DFT results

Formula & Space group & Case & Theory & Cell volume per atom [Å3/atom] \\
\hline
Cs$_4$SnPbCl$_{12}$ & P4/mmm, tetragonal & - & DFT-PBEsol & 30.9 \\
BiNbSe$_4$ & P$\bar{6}$m2, hexagonal & - & PBE+D3(BJ) & 24.0 \\
SnGe$_2$SiO$_8$ & Pmmm, orthorhombic & - & DFT-PBE & 10.0 \\
Pb$_3$S$_2$Se & Immm, orthorhombic & -1.5% uniaxial strain along [100] & optB88-vdW & 28.4 \\